r²SCAN+rVV10 predicts that the band of the N-C stretch of CH2 bonded to C and N (mixed with the N-C stretch of CH3 bonded to N; the higher in wavenumber of 2 such; one mode per cell) at the reacting site after the step O-H* + Hf(NEtMe)4 → O-Hf(NEtMe)3* + HNEtMe on α-cristobalite SiO2(101) with 4.9 single silanols per nm² (1.6 nm² cell) (remark: such values missed their lab check in r2SCAN+rVV10; the product may have lower forms) has a harmonic vibrational wavenumber ν̃ of 1172 1/cm.
PBEsol predicts that the band of the O-H stretch of hydrogen-bonded OH bonded to two Al (one mode per cell) at the reacting site after the step O-H* + Ru(EtCp)2 → O-Ru(EtCp)* + EtCpH on hydroxylated α-Al2O3(0001), with 15.3 bridging OH per nm² (1.4 nm² cell) (remark: such values missed their lab check in r2SCAN+rVV10; the product may have lower forms) has a harmonic vibrational wavenumber ν̃ of 3557 1/cm.
rev-vdW-DF2 gives the band of the bend of OH bonded to two Hf (the lower in wavenumber of 2 such; 2 modes per cell) at the reacting site after the step O-H* + MoF6 → O-MoF5* + HF on hydroxylated monoclinic HfO2(-111), with 2.3 terminal OH and 2.3 bridging OH per nm² (1.3 nm² cell) (remark: such values missed their lab check in r2SCAN+rVV10; other bonds also changed, which the equation doesn't show; the product may have lower forms) a harmonic band position averaged over modes with intensities as weights of 852 1/cm.
r²SCAN+rVV10 gives the band of the skeletal bend at CH bonded to two C and Ru (mixed with the bend of CH bonded to two C and Ru; skeletal bend at Ru bonded to two C and 9 Ru; the higher in wavenumber of 2 such; one mode per cell) at the reacting site before the step C5H5* + H* → CpH (earlier: CpH dissociates at a bond to H) on uncovered (0001) face of ruthenium (1.0 nm² cell) (remark: such values missed their lab check in r2SCAN+rVV10) a harmonic vibrational wavenumber ν̃ of 781 1/cm.
rev-vdW-DF2 predicts that the band of the symmetric N-C stretch of CH3 bonded to N (3 modes per cell) at the reacting site after the step Ge-H* + Hf(NMe2)4 → Ge-Hf(NMe2)3* + HNMe2 on H-terminated Ge(111) (one H per surface Ge atom) (1.2 nm² cell) (remark: the product may have lower forms) has a harmonic band position averaged over modes with intensities as weights of 945 1/cm.
r²SCAN gives the (Si_Ga + Fe_Ga) complex in wurtzite GaN (charge 0, C1 symmetry, local vibrational mode: the 6th highest of 8, in a phonon gap) (remark: its lab check passed, but had no case like this) an ω_harm of 404 1/cm and a harmonic vibrational frequency with silicon-30 substituted for the defect's silicon-28 atom of 398 1/cm.
rev-vdW-DF2 gives the band of the torsion of OH bonded to Al (one mode per cell) at the reacting site after the step O-H* + SiMe3(NMe2) → O-SiMe3* + HNMe2 on saturated AlN(10-10) with one Al–OH bond per topmost Al and one N–H bond per topmost N (0.9 nm² cell) (remark: the product may have lower forms; less sure, as it couples to atoms that were held) a harmonic vibrational wavenumber ν̃ of 589 1/cm.
PBEsol gives the band of the skeletal bend at N bonded to two C and two Mo (mixed with the Mo-N stretch of N bonded to two C and two Mo; the lower in wavenumber of 2 such; one mode per cell) at the reacting site after the step NMe2* → MeN=CH2* + H* (earlier: NMe2 is adsorbed alone) on bare Mo(110) (1.1 nm² cell) (remark: such values missed their lab check in r2SCAN+rVV10; the product may have lower forms) a harmonic vibrational wavenumber ν̃ of 386 1/cm.
PBEsol at r²SCAN's lattice predicts that the (Hf_Y + Al_Y) complex in C-type Y2O3 (charge +1, C1 symmetry, local vibrational mode: the highest of 2 found about its light atoms, mainly a stretch of O-Al) (remark: its lab check passed, but had no case like this; the structure may be metastable in r2SCAN) has an ω_harm of 646 1/cm.
PBEsol predicts that the band of the antisymmetric N-C stretch of CH3 bonded to N (mixed with the rock of CH3 bonded to N; 3 modes per cell) at the reacting site after the step C-H* + Hf(NMe2)4 → C-Hf(NMe2)3* + HNMe2 on diamond C(111):H surface (one H per top-layer C) (0.9 nm² cell) (remark: the product may have lower forms) has a harmonic band position averaged over modes with intensities as weights of 1168 1/cm.
r²SCAN+rVV10 predicts that the band of the Si-N stretch of NH2 bonded to Si (the lower in wavenumber of 2 such; 2 modes per cell) at the reacting site after the step N-H* + SiMe3(NMe2) → N-SiMe3* + HNMe2 on amorphous Si3N4 with 4.3 NH2 and 4.3 NH per nm² (1.2 nm² cell) (remark: such values missed their lab check in r2SCAN+rVV10; one small patch, and a learned potential made the glass; the product may have lower forms) has a harmonic band position averaged over modes with intensities as weights of 805 1/cm and a harmonic band position after H → D exchange of 767 1/cm.
r²SCAN predicts that O on S's site next to Ti on Mo's site in 2H-MoS2 in P63/mmc (2H polytype, at the measured lattice, charge -1, Cs symmetry, local vibrational mode: the highest of 3) has an ω_harm of 556 1/cm and an ω_harm (¹⁶O→¹⁸O at defect O) of 530 1/cm.
rev-vdW-DF2 predicts that the band of the W-O stretch of O bonded to C and two W (mixed with the skeletal bend at C bonded to O, Ru and three W; one mode per cell) at the reacting site after the step Ru(dmbd)(CO)3 → Ru(dmbd)(CO)2* + CO* (dmbd = 2,3-dimethylbutadiene) on bare W(110) (1.1 nm² cell) (remark: such values missed their lab check in r2SCAN+rVV10; the product may have lower forms) has a harmonic vibrational wavenumber ν̃ of 307 1/cm.
RPBE at r²SCAN's lattice gives the (Zn_Ga + Si_In) complex in CuAu-I ordered GaInAs2 (In and Ga in alternate (001) planes (the real alloy is mostly random), charge 0, C1 symmetry, local vibrational mode: the highest of 3) a harmonic vibrational frequency (64-site supercell, single k-point) of 374 1/cm.
PBEsol predicts that the band of the Ge-Si stretch of SiH bonded to two Cl and Ge (one mode per cell) at the reacting site after the step SiH2Cl2(g) → SiHCl2* + H* (at two bonded surface atoms (bare Ge and bare Ge)) on otherwise hydrogen-terminated Si(110) surface (1.3 nm² cell) (remark: the product may have lower forms) has a harmonic vibrational wavenumber ν̃ of 322 1/cm.